| Crystal | Theory | Remark | d(Zr–C) at the transition state for the bond being cleaved [Å] | Magnitude of the imaginary frequency at the transition state in the rigid-slab approximation [cm-1] | Bader charge on the adsorbate in the transition state (net) [e] | Zero-point energy contribution to the forward activation barrier [eV] |
|---|---|---|---|---|---|---|
| the reaction Zr(CH3O)(MeCp)2(CH3)* → Zr(CH3O)(MeCp)(CH3)* + (MeCp)* on Al-terminated D023-ZrAl3(110) | rev-vdW-DF2 | the saddle is mainly another motion than the bond's breaking | 2.41 | 85 | -0.73 | -0.05 |